First-principles data

PtYP (No. 187) / r2SCAN / plasma frequency 4.24 eV / √⟨v_F²⟩ 6.08 ×10⁵ m/s / ρλ 17.8 ×10⁻¹⁶ Ω m² / min. plasma freq. 4.14 eV / ħω_p (max) 4.30 eV / product of resistivity and electron mean free path along the most favourable axis 16.2 ×10⁻¹⁶ Ω m²
ZnCu3Sr2 (No. 69) / r2SCAN / plasma frequency 4.89 eV / √⟨v_F²⟩ 6.38 ×10⁵ m/s / ρλ 14.4 ×10⁻¹⁶ Ω m² / min. plasma freq. 3.93 eV / ħω_p (max) 5.51 eV / product of resistivity and electron mean free path along the most favourable axis 11.6 ×10⁻¹⁶ Ω m²